First-principles data

GaMn3V2 (space group Cmmm); r²SCAN; CIELAB a* − b* 0.0
CrTiTe4 (space group C2/m); r²SCAN; CIELAB a* − b* 0.8
AlMn3V2 (space group Cmmm); r²SCAN; CIELAB a* − b* -0.3
A15 V3Ge, wavelength: 633, thickness: 10; PBEsol; CIELAB a* − b* 0.3
In3AgSr2 (space group P3m1); r²SCAN; CIELAB a* − b* -10.9
ZnBa2Si3 (space group Fmmm); r²SCAN; CIELAB a* − b* -2.3
Ga3Mg5Rb2 (space group I4/mmm); r²SCAN; CIELAB a* − b* -4.1
GaHo4Se3 (space group Pm-3m); r2SCAN+rVV10; CIELAB a* − b* 4.8